{"formula": "Sc3GaO", "sg": "Pm-3m", "xc": "HSE06", "density of states within about 0.2 eV of the Fermi energy [states/eV per atom]": 0.480}
{"formula": "GaAl3AsSb3", "sg": "R3m", "case": "-1.5% uniaxial strain along [1-100]", "xc": "PBEsol", "lowest zone-center optical phonon frequency (negative if imaginary) [cm⁻¹]": 38.31}